First-principles data

Formula	Symmetry	System	Functional	Remark	Result
Y2Hf2Rh3	R-3m	-	BEEF-vdW	-	D(E) averaged from about 0.2 eV below to about 0.2 eV above E$_F$ 0.650 states/eV per atom
fcc Ir	Fm-3m	-	DFT-PBEsol	-	D(E) averaged from about 0.2 eV below to about 0.2 eV above E$_F$ 0.899 states/eV per atom; average electron speed at the Fermi level 7.988 10⁵ m/s
VPd$_7$	I4/mmm	-	DFT (r2SCAN)	-	D(E) averaged from about 0.2 eV below to about 0.2 eV above E$_F$ 0.897 states/eV per atom
FeTi$_2$Si$_2$	P4/mbm	+1.5% (100) biaxial strain, out-of-plane dimension fixed	BEEF-vdW	-	D(E) averaged from about 0.2 eV below to about 0.2 eV above E$_F$ 0.578 states/eV per atom; DOS spin polarization near E$_F$ -5.84 %; max. atomic spin moment m$_s$ 1.104 μ_B
Sr$_2$Cu$_2$CoO$_2$Se$_2$	I4/mmm	-	DFT-PBEsol	-	D(E) averaged from about 0.2 eV below to about 0.2 eV above E$_F$ 0.482 states/eV per atom; DOS spin polarization near E$_F$ -74.15 %; max. atomic spin moment m$_s$ 1.888 μ_B
Bi2RuFeO6	P4/mmm	-	DFT (r2SCAN)	-	D(E) averaged from about 0.2 eV below to about 0.2 eV above E$_F$ 0.232 states/eV per atom; DOS spin polarization near E$_F$ -70.35 %; max. atomic spin moment m$_s$ 4.002 μ_B
Zr$_2$N$_2$Te	P6$_3$/mmc	-	SCAN+rVV10	-	D(E) averaged from about 0.2 eV below to about 0.2 eV above E$_F$ 0.095 states/eV per atom
UBiTe	P4/nmm	+3% biaxial strain parallel to (001)	DFT-PBEsol	-	D(E) averaged from about 0.2 eV below to about 0.2 eV above E$_F$ 2.652 states/eV per atom; DOS spin polarization near E$_F$ 90.25 %; max. atomic spin moment m$_s$ 2.522 μ_B; E$_{strained}$ − E$_{unstrained}$ 25.76 meV per atom; half-trace of the in-plane stress tensor (compression negative) 4.471 GPa
Sn2GePb	I-42d	+1.5% uniaxial strain along [001], other dimensions held	DFT-PBEsol	-	D(E) averaged from about 0.2 eV below to about 0.2 eV above E$_F$ 0.117 states/eV per atom; E$_{strained}$ − E$_{unstrained}$ 1.182 meV per atom; longitudinal stress in uniaxial tension (+) or compression (−) 0.897 GPa
TaAu	Cmme	-	DFT-PBEsol	-	D(E) averaged from about 0.2 eV below to about 0.2 eV above E$_F$ 0.712 states/eV per atom; average electron speed at the Fermi level 4.783 10⁵ m/s; polycrystalline shear modulus in the Voigt-Reuss-Hill approximation 28.53 GPa; isotropic Young's modulus in the Voigt–Reuss–Hill (VRH) scheme 81.70 GPa; Hill-averaged Poisson ratio 0.432; longitudinal sound speed in the polycrystalline material 3.610 km/s
Pt4Cu3Al	I4/mmm	-	AM05	-	D(E) averaged from about 0.2 eV below to about 0.2 eV above E$_F$ 0.393 states/eV per atom
Y$_2$Co$_2$CIn$_2$	C2/m	-	MGGAC	-	D(E) averaged from about 0.2 eV below to about 0.2 eV above E$_F$ 0.566 states/eV per atom
Pt$_4$S	P$\bar{4}$2$_1$c	-	DFT (r2SCAN)	doubtful: the average over energy may be far from the value at the Fermi level itself, and can even change the other way	D(E) averaged from about 0.2 eV below to about 0.2 eV above E$_F$ 0.475 states/eV per atom
RuRhCo$_2$Al$_4$	I4/mmm	-	DFT (r2SCAN)	-	D(E) averaged from about 0.2 eV below to about 0.2 eV above E$_F$ 0.240 states/eV per atom
TiWGe	P4/nmm	-	DFT (r2SCAN)	-	D(E) averaged from about 0.2 eV below to about 0.2 eV above E$_F$ 0.705 states/eV per atom
Sb$_4$AlN$_3$As$_2$	Cm	-	hybrid DFT (HSE06)	-	D(E) averaged from about 0.2 eV below to about 0.2 eV above E$_F$ 0.090 states/eV per atom